Crystal; Case; Functional; Remark; Energy required to break the bond at T = 0 K [eV]
gas-phase dissociation PtCl2(PMe3) → PtCl2 + PMe3; -; PBE0-D3(BJ)//ωB97X-D3(BJ); not checked against measurements; 3.08
gas-phase dissociation Co(NH2)(iPr-amd) → Co(iPr-amd) + NH2; iPr-amd: N,N'-diisopropylacetamidinato; PBE0-D3(BJ)//ωB97X-D3(BJ); not checked against measurements; 3.65
the gas-phase dissociation P(NEt2)2(OH) → P(NEt2)(OH) + NEt2; -; PBE0-D3(BJ)//ωB97X-D3(BJ); not checked against measurements; 2.85
gas-phase dissociation Pd(OH)(dmap) → Pd(dmap) + OH; dmap: 1-dimethylamino-2-propoxo; PBE0-D3(BJ)//ωB97X-D3(BJ); not checked against measurements; 2.85